Simulation summary

compound  symmetry  theory  lightness (L*)  a* value  CIE b*  chroma C*
SnPt2SrGe  P4/nmm, no. 129  DFT-r2SCAN  82  -1  6  6
MgAuGa3  P21/m  DFT-r2SCAN  90  0.00  -1  1
Ti3InS6  R-3, no. 148  DFT-r2SCAN  64  2  15  15
Ti6GeC3  P21/m, no. 11  DFT-r2SCAN  73  1  2  3
Rh2Y3Si4  C2/m, no. 12  DFT-r2SCAN  73  2  1  2
V3Ge  P4/mmm, no. 123  DFT-r2SCAN  81  -1  3  3
LaScAl2  P4/mmm  DFT-r2SCAN  81  4  -1  4
Au2CaSi2  P4/nmm, no. 129  DFT-r2SCAN  75  9  5  10
RhMg11La  C2/m, no. 12  DFT-r2SCAN  86  1  5  5
Zn4Ag2Ca  I4/mmm, no. 139  DFT-r2SCAN  77  3  -6  7
IrCo3Hf2  R-3m, no. 166  DFT-r2SCAN  81  0.00  1  1
ZnNi2Y2  C2/c, no. 15  DFT-r2SCAN  80  2  1  2
Bi2Ga3  R-3c, no. 167  r²SCAN+rVV10  86  -1  1  2
In2CuSr  Cmcm, no. 63  DFT-r2SCAN  79  -1  -1  1
ReEuBa2O6  Fm-3m, no. 225  DFT-r2SCAN  37  -2  -10  10
Ga2YbH2  P-3m1, no. 164  DFT-r2SCAN  72  -1  -1  1
RhCaSi2  Pnma, no. 62  DFT-r2SCAN  79  -2  13  13
GaNi2Mg  Fm-3m, no. 225  DFT-r2SCAN  75  -1  19  19
Zr2MnAg  P4/mmm  DFT-r2SCAN  81  3  8  9
Na2ZnF5  Immm  DFT-r2SCAN  24  22  -22  31
inverse Heusler AlNiFe2  -  DFT-r2SCAN  77  6  -6  8
SrPd4Ag2  I4/mmm  DFT-r2SCAN  74  3  4  5
LaRuGa  Pnma  DFT-r2SCAN  81  2  1  2
Pt3B  P2221  DFT-r2SCAN  80  1  4  4